monoclinic InP2S6Tl in P2_1 was studied in PET-MAD-S 1.6 (machine-learned potential), where its ΔHf equals -0.48 eV per atom.
tetragonal CoFe6Mn in P4/mmm (-0.75% uniaxial strain parallel to [001]) was studied in SevenNet-l3i5 (machine-learned potential), where its mean atomic volume equals 11.4 Å^3/atom.
Within r²SCAN, monoclinic NbNiTa2Zr2 in C2/m is found to have a mean atomic volume of 18.7 Å^3/atom.
Within HISS, monoclinic F6MgV in C2/m (C2/m ordering, 56% unlike pairs) is found to have a maximum site-projected spin moment of 0.825 Bohr magnetons.
cubic Ag7Ge in Fm-3m (biaxial ε∥ = -0.5%, (001) plane) was studied in r²SCAN, where its electronic density of states near the Fermi level (within about 0.2 eV) equals 0.262 states/eV per atom, its strain energy Es equals 0.240 meV per atom and its mean biaxial stress (tension positive) equals -0.407 GPa.
Within PET-MAD-S 1.6 (machine-learned potential), TaV2Si6 in C222 (-1.5% biaxial strain in the (001) plane) is found to have a mean atomic volume of 12.7 Å^3/atom.
Within MS-PBEl, cubic Cr7Ge in Pm-3 is found to have a mean atomic volume of 11.5 Å^3/atom.
tetragonal B2GeIr2 in I4/mmm was studied in PBEsol, where its mean atomic volume equals 11.5 Å^3/atom.
tetragonal O (oxygen) in I4/mmm was studied in r2SCAN+D3(BJ), where its electronic density of states near the Fermi level (within about 0.2 eV) equals 0.380 states/eV per atom and its mean Fermi speed equals 5.713 10⁵ m/s.
Within PBEsol, tetragonal Co8Fe in I4/mmm (-1.6% uniaxial strain parallel to [100]) is found to have an electronic density of states near the Fermi level (within about 0.2 eV) of 1.054 states/eV per atom, a spin polarization around the Fermi energy of -68.68 %, a maximum site-projected spin moment of 2.526 Bohr magnetons, a strain energy Es of 2.602 meV per atom and a uniaxial stress (tension positive) of -4.902 GPa.
Within rVV10, monoclinic C4H7I2NS2 in Cc (at 10 GPa) is found to have a lowest optical-branch frequency at the BZ center (negative for an imaginary mode) of 47.34 cm^-1.
tetragonal Co4Mn3Pd in P-4m2 was studied in PBEsol+DMFT, where its maximum long-time d-shell magnetic moment in the paramagnetic phase equals 3.678 Bohr magnetons and its highest instantaneous on-site magnetic moment of the d electrons equals 3.809 Bohr magnetons.
monoclinic Pb2ScNbO6 (lead scandium niobate) in C2/m was studied in HSE06, where its ΔHf equals -2.40 eV per atom.
Within PBEsol, orthorhombic TaAs (tantalum arsenide) in Cmcm is found to have a compression modulus of 187 GPa.
Within revTPSS, cubic Mo3V in Fm-3m (at 5 GPa) is found to have a mean atomic volume of 14.6 Å^3/atom.
Within r2SCAN+D3(BJ), N in P-1 (-0.75% uniaxial strain along [010]) is found to have a CBM effective mass of 1.31 m₀.